1. the aqueous cleavage of the Si-O bond of SiF3-OB(OH)3⁻ (a cluster model of borosilicate glass) by water, 3 further explicit waters, in pure water, associative path: ωB97M-V/SMD//B3LYP-D4 (remark: this method missed its lab check; rough, as its top isn't a saddle) Δ‡G at 25 °C (greatest increase from the reactants or any preceding local minimum) 27.8 kJ mol⁻¹, log10 k (Eyring, per bond, k in s⁻¹, 25 °C, pure water) 7.9
2. clean (110) surface of tungsten, reaction HfCp2Me2 → Hf(C5H5)2Me* + Me* (HfCp2Me2 = bis(cyclopentadienyl)dimethylhafnium) at a full inhibitor layer of acetic acid (bound by AcOH → C2H3O2* + ½ H2; 7.4 per nm²), less one molecule per cell,, slab cell with a surface area of 1.48 nm²: r²SCAN+rVV10 (remark: not checked against measurements; from a constrained structure, not a true saddle; the inhibitors move aside, over an unknown barrier) energy of the transition state with respect to the separated reactants 4.85 eV, barrier height measured from the adsorbed state 5.34 eV, ΔE‡ shift of the TS level by the inhibitor (inhibited − uninhibited, best site on each) 7.25 eV
3. zirconium [P6_3/mmc, No. 194], one oxygen atom captured by a single vacancy, equilibrated vacancies, P_O2 = 1 bar, provided no compound phase forms: PBEsol on rescaled r²SCAN geometries (remark: not checked against measurements; a site further from the vacancy may bind it more; beyond the dilute limit, so only a formal value) common logarithm of the equilibrium O-to-host atom ratio in solid solution at 100 °C 44.2, common logarithm of the equilibrium O-to-host atom ratio in solid solution at 400 °C 22.8, common logarithm of the equilibrium O-to-host atom ratio in solid solution at 800 °C 13.0
4. the reaction AlCl3* → AlCl2* + Cl* on Ir(111): harmonic transition-state theory on optB88-vdW//rev-vdW-DF2 (remark: the same calculation in rev-vdW-DF2 missed its lab check on barriers) 200 °C forward rate constant, log10(k/s⁻¹) 9.1, 300 °C forward rate constant, log10(k/s⁻¹) 9.8, 400 °C forward rate constant, log10(k/s⁻¹) 10.2, log10 of the backward rate constant in site⁻¹ s⁻¹ at 300 °C and unit coverages 9.9, log10 of the reactive sticking coefficient at 300 °C 0.0
5. TiCl4 adsorbed on bare cubic TaN(100), distorted, coverage 0.65 per nm², intact: rev-vdW-DF2 (remark: the same calculation in r2SCAN+rVV10 missed its lab check; the thin slab distorts; the surface is metastable, as it has a lower form) electronic adsorption energy ΔE_ads, exothermic negative -4.71 eV
6. (Mg, Zr)-codoped w-GaN with Mg on 8.33% and Zr on 8.33% of cation sites, (0001) film, in-plane biaxial strain 0%, a single quasi-random Ga40Mg4Zr4N48 configuration: PBEsol (remark: not checked against measurements) k_t² 4.2 %
7. boron nitride [F-43m, No. 216], glide on (111) with slip vector 1/6[11-2], glide-set plane, p-type with a carrier density of 2×10²⁰ cm^-3: PBEsol on r²SCAN geometries (remark: not checked against measurements) unstable stacking energy, atoms relaxed only perpendicular to the fault plane 3469 mJ/m², generalised stacking fault energy at complete slip, with relaxation restricted to the normal direction 176 mJ/m²
8. gas-phase reaction Hf(CH3O)(MeCp)2(CH3) + cyclo[NHSiH2NHSiH2] → Hf(NHSiH2NHSiH2OCH3)(MeCp)2(CH3), second reactant: a molecular model of a silazane ring of two Si; surface modeled: silicon nitride: PBE0-D3(BJ)//ωB97X-D3(BJ) (remark: not checked against measurements; a structure keeps a stray imaginary mode) singlet TS enthalpy at 298 K with respect to the isolated reactants (step 2 of 2) -63.0 kJ mol⁻¹
9. unimolecular decomposition of the free SiHF3 cation to F + SiHF2⁺: ωB97M-V//ωB97X-D3(BJ) (remark: not checked against measurements) energy change on dissociation at 0 K 2.38 eV
10. Pca2₁ Hf0.5Zr0.5O2 with 6.25% Ce on the cation sites, unstressed, one Hf15Zr15Ce2O64 SQS, +P to −P along the lowest unconstrained path located, 32 f.u. switched: r²SCAN+rVV10 volume per cation at the transition state 34.00 Å^3, calculated band gap (at the transition state) 2.6 eV
11. am-Al2O3 with a surface OH concentration of 7.2 per nm², C atom (bonded to 3 H and C) of intact adsorbed SiMe3(OEt), adsorbed at a surface density of 0.90 × 10¹⁴ per cm²: HSE06 ΔSCF on r²SCAN+rVV10 geometries (remark: its lab check passed, but had no case like this; one small patch, and a learned potential made the glass; the surface is metastable, as it has a lower form) C 1s core-electron binding energy (CEBE) from the adsorbate-free substrate's vacuum level on a scale anchored to one measured line 290.54 eV
12. transition structure for PtH2Cl2(CO)2 formation from PtCl2(CO)2 and H2 by gas-phase oxidative addition, singlet PES: ωB97X-D3(BJ) absolute value of the imaginary frequency 492 cm⁻¹, Σq_Hirshfeld (atoms of reactant 1) -0.07 e
13. zinc blende AlN with Sc on 33.3% of the cation sites, stress-free, one quasi-random Al32Sc16N48 cell: r²SCAN+rVV10 V per cation 23.25 Å^3
14. diamond (carbon), interstitial arsenic (As_i), q = +2, 1 unpaired spin, defect density 1e20 cm⁻³, without phonon-carrier scattering: HSE06 (partly with r²SCAN force constants) + T-matrix and Boltzmann transport (remark: the same calculation in r2SCAN missed its lab check on dopants that give free carriers; leaves out scattering by the defect's spin or reorientation; from a small supercell, whose images affect the defect strongly) κL reduction at 300 K 84 %, added lattice thermal resistivity Δ(1/κL) at 300 K 2.0 m K/kW
15. low quartz (silica), complex formed by a boron-on-silicon substitution and a phosphorus-on-silicon substitution (B_Si–P_Si), charge -1, spin 1/2, about C1 symmetry, nucleus: O with 1 B at 1.46 Å and 1 Si at 1.59 Å, 3.82 Å from the atom with the most spin: r²SCAN on HSE06 geometries (remark: this charge is never the stable one) ¹⁷O quadrupolar coupling constant CQ -5.63 MHz, atomic spin population (Voronoi partitioning) 0.014 electrons
16. surface reaction [Al(N(CH3)2)Br]_ad → [Al(N(CH3)2)]_ad + Br_ad on γ-TiAl(110) terminated by Al: RPBE//rev-vdW-DF2 (remark: this method puts whole depositions too far uphill) surface reaction energy ΔE, each adsorbate in its own cell 0.78 eV
17. gas-phase dissociative electron attachment e⁻ + SiH2(OiPr) → SiH(OiPr) + H⁻: B2GP-PLYP-D3(BJ)//ωB97X-D3(BJ) (remark: not checked against measurements) reaction threshold energy from thermochemistry at 0 K 1.79 eV
18. β-silicon nitride, complex formed by a boron-on-silicon substitution and a carbon-on-nitrogen substitution (B_Si–C_N), charge +1, C1 symmetry, local vibrational mode: the 2nd highest of 3: HSE06 at r²SCAN's lattice (remark: may lie within the host's longitudinal optical band) mode frequency (harmonic) 1152 cm⁻¹
19. Langmuir–Hinshelwood step Zn(C2H5)2F* + MoO2F* → MoO2(C2H5)F* + Zn(C2H5)F* on Mo(110): harmonic transition-state theory on r²SCAN+rVV10//rev-vdW-DF2 (remark: the same calculation in rev-vdW-DF2 missed its lab check on barriers; a bond is so stretched that an adsorbate may be little more than its pieces; the barrier may be far too high, as the path may not begin at the reactant's lowest pose; only an estimate, as no saddle converged) log10 of the forward rate constant in s⁻¹ at 200 °C, per site at unit coverages -1.4, log10 of the forward rate constant in s⁻¹ at 300 °C, per site at unit coverages 1.1, log10 of the forward rate constant in s⁻¹ at 400 °C, per site at unit coverages 2.9
20. indium gallium zinc oxide [R3m, No. 160], iron-on-gallium substitution (Fe_Ga), modeled as ordered, 1 x 10^20 defects per cm^3 of charge +1 and 4 unpaired spins, ignoring phonon scattering by free carriers, mean over all directions: r²SCAN + T-matrix and Boltzmann transport (remark: this method missed its lab check on dopants that give free carriers; leaves out scattering by the defect's spin or reorientation; the change in the bonds probably reaches beyond the atoms calculated; the real, disordered material conducts heat much less well) lattice thermal conductivity at 300 K with defect scattering from the mass difference only 24.7 W/mK
21. gaseous CrOCl3, name: trichlorooxochromium: r²SCAN-D4//ωB97X-D3(BJ) (remark: not checked against measurements) vertical electron affinity 3.41 eV, adiabatic electron affinity EA_ad 3.89 eV
22. gaseous WPhF5, name: pentafluoro(phenyl)tungsten: B2GP-PLYP-D3(BJ)//ωB97X-D3(BJ) (remark: not checked against measurements) vertical ionization energy 9.80 eV, IE_ad (rearranged cation structure) 9.38 eV, vertical electron affinity 2.50 eV, adiabatic electron affinity EA_ad 3.01 eV, VDE of the anion 3.43 eV
23. rhenium [P6_3/mmc, No. 194], diffusion of interstitial hydrogen, slowest diffusion direction, in the (001) plane, tunneling neglected: r²SCAN + harmonic transition-state theory (remark: this method missed its lab check on activation energies) log₁₀ D (D in m²/s) at 100 °C -16.9, log₁₀ D (D in m²/s) at 400 °C -12.1, log₁₀ D (D in m²/s) at 800 °C -9.9, diffusion activation energy Q (from the slope of the Arrhenius plot at 400 °C) 0.79 eV, common logarithm of the diffusion frequency factor D₀ in m²/s at 400 °C -6.1
24. first intermediate in the aqueous cleavage of the Si-N bond of Si(NH2)(OH)2-NH2 (a cluster model of silicon nitride) by acid hydrolysis with H3O⁺, 3 further explicit waters, etchant at 1 mol/L, associative path; at this point: adduct: B3LYP-D4/C-PCM distance between the central Si and the leaving N 1.940 Å